Calculated properties

## O diffusion along the coincidence interface of Cu(111) with Ru(0001), matched at 13:12 surface cells, rotated by 16.1°, Ru strained by -2.7% and -2.7%
DFT (r2SCAN) results
remark: this method missed its lab check; an idealized interface
energy of the interstitial O above the most stable state of O there: 0.00 eV